Calculated properties

r2SCAN+rVV10 run on a-InGaZnO4 (6.9 OH/nm²), bis(cyclopentadienyl)ruthenium adsorbed, simulation cell cross-section 1.16 nm² (remark: one patch of a glass that a learned potential made; the slab has a lower form) finished: nearest-neighbour distance from the molecule's Ru to surface H = 2.58 Å, Bader net charge of the adsorbate = 0.04 e